compound & space group & method & formation energy per atom [eV per atom] \\
\hline
Zr3W2 & I4/mmm & PET-MAD-S 1.6 (machine-learned potential) & 0.21 \\